Simulation summary

Crystal	Space group	Case	Functional	Mo–Mo bond length (most elongated bond, 0% compressive strain) [Å]	Mo–Mo bond length (most elongated bond, 0.8% compressive strain) [Å]	Mo–Mo bond length (most elongated bond, 2% compressive strain) [Å]	Mo–Mo bond length (most elongated bond, 4% compressive strain) [Å]	Mo–Mo bond length (most elongated bond, 6% compressive strain) [Å]	Mo–Mo bond length (most elongated bond, 8% compressive strain) [Å]
Mo	Im-3m	in compression along [100], other stresses relaxed	r2SCAN	3.151	3.158	3.167	3.184	3.203	3.225